Computed values

- otherwise clean Si(001)-2×1, strained by +1.5% in its plane, reaction BH2* → BH* + H* (decomposition of an adsorbed fragment; the group's H moves to a surface Si atom that is three or more bonds from its site, and its B atom bonds to a surface Si atom that is two bonds from its site) at the two atoms of one dimer (Si-BH2 and Si-H), 2.44 nm² cell: r2SCAN+rVV10 (remark: a bare dimer is flat rather than buckled in some state; on this stretched face a flat dimer may be lower; other bonds change too; the surface rearranged as it relaxed) R(H-Si) in the transition-state geometry, new bond 1.68 Å, R(B-Si) in the transition-state geometry, new bond 3.65 Å, d(B–H) at the TS (bond cleaved) 1.85 Å, lower bound on the imaginary mode frequency at the first-order saddle point 1112 1/cm